β-triboron silicide(010) surface by DFT (r2SCAN) (remark: may be polar) → γ$_{surf}$ 2.1 J m-2
Hf2PSe2 (R-3m), (0001) surface by r2SCAN+D4 → γ$_{surf}$ 0.1 J m-2
Ca3Ga2Ge4O14 (C2), (311) surface by DFT (r2SCAN) → γ$_{surf}$ 1.1 J m-2
Tb$_5$Se$_4$(10-17) surface (R-3m) by DFT (r2SCAN) → γ$_{surf}$ 0.5 J m-2
Al$_2$GeS(110) surface (I-42d) by DFT (r2SCAN) → γ$_{surf}$ 0.8 J m-2
Mg$_4$Ag$_3$Tl(110) surface (P4/mmm) by DFT (r2SCAN) → γ$_{surf}$ 0.8 J m-2
Mg$_2$Ga$_2$S$_5$(0001) surface (P-3m1) by r2SCAN+rVV10 → γ$_{surf}$ 0.1 J m-2
La2Pd3Au4 (Cmcm), (001) surface by DFT (r2SCAN) → γ$_{surf}$ 1.0 J m-2